Computed values

formula & symmetry & method & mass per unit volume [g/cm3] & total DOS at the Fermi energy [per eV per atom] \\
\hline
Na$_8$CaPd & Cmcm & revTPSS & 1.60 & 0.44 \\